Simulation summary

Compound; Symmetry; System; Functional; Remark; Midgap formation energy [eV]
orthorhombic CuLuS3Sr; #63; point defect Mn_Cu, in the growth that favours it most; r²SCAN with HSE06 band edges; further charges may be stable; 0.53